Simulation summary

| Formula | Space group | System | Functional | Remark | E_f [eV atom⁻¹] |
|---|---|---|---|---|---|
| SnPbGe2P2As2 | No. 8 | 1/1 superlattice | DFT-PBE | doubtful: it includes the strain energy of another functional's geometry | 0.08 |